{"compound": "Si(100)-(2×1), with one H on each dimer atom", "system": "S atom (in COS; bonded to C, and to Si of the surface) of reacted COS (inserted into a surface Si-Si bond), coverage 0.85 per nm²", "method": "HSE06 ΔSCF on r2SCAN+rVV10 geometries", "remark": "not checked against measurements; other products may be lower", "core-level S 2p3/2 binding-energy shift (relative to S bonded to C in gaseous COS) [eV]": -3.89}
{"compound": "Ir(111)-(2×2) with 0.25 ML of O in fcc sites", "system": "S atom (bonded to H and C, and to Ir of the surface) of intact adsorbed EtSH, coverage = 0.98/nm2", "method": "PBEsol ΔSCF on r2SCAN+rVV10 geometries", "remark": "not checked against measurements", "core-level S 2p3/2 binding-energy shift (relative to S bonded to H and C in gaseous EtSH, after adding the adsorbate-free surface's work function) [eV]": -0.01}
{"compound": "pristine Mo(110)", "system": "S atom (bonded to 4 Mo of the surface) of reacted H2S (split into S (on Mo) and 2 × H (on Mo)), coverage = 0.89/nm2", "method": "r2SCAN ΔSCF on r2SCAN+rVV10 geometries", "remark": "not checked against measurements; other products may be lower", "core-level S 2p3/2 binding-energy shift (relative to S bonded to 2 H in gaseous H2S, after adding the adsorbate-free surface's work function) [eV]": -3.96, "initial-state part of the S 2p3/2 shift (relative to S bonded to 2 H in gaseous H2S, after adding the adsorbate-free surface's work function) [eV]": 0.51, "final-state (screening) part of the S 2p3/2 shift (relative to S bonded to 2 H in gaseous H2S, after adding the adsorbate-free surface's work function) [eV]": -4.47}
{"compound": "Ru(0001), with a quarter layer of O in hcp hollows (2×2)", "system": "S atom (in SH; bonded to H, and to 3 Ru of the surface) of the adsorbed product of the step H2S → SH* + H* (H2S dissociates at a bond to H), coverage 0.99 per nm²", "method": "PBEsol ΔSCF on r2SCAN+rVV10 geometries", "remark": "not checked against measurements; the product may have lower forms", "core-level S 2p3/2 binding-energy shift (relative to S bonded to 2 H in gaseous H2S, after adding the adsorbate-free surface's work function) [eV]": -2.31}
{"compound": "pristine Rh(111)", "system": "S atom (bonded to H and C, and to 2 Rh of the surface) of intact adsorbed BuSH, coverage = 1.01/nm2", "method": "RPBE ΔSCF on r2SCAN+rVV10 geometries", "remark": "not checked against measurements; at best metastable, as a reacted form is lower", "core-level S 2p3/2 binding-energy shift (relative to S bonded to H and C in gaseous BuSH, after adding the adsorbate-free surface's work function) [eV]": -0.09}
{"compound": "hydroxylated monoclinic HfO2(-111) surface (2.3 terminal OH/nm², 2.3 bridging OH/nm²)", "system": "S atom (bonded to H and C, and to Hf of the surface; donating an H bond to O) of intact adsorbed PhSH, coverage = 0.76/nm2", "method": "PBEsol ΔSCF on r2SCAN+rVV10 geometries", "remark": "not checked against measurements", "core-level S 2p3/2 binding-energy shift (relative to S bonded to H and C in gaseous PhSH) [eV]": -1.13}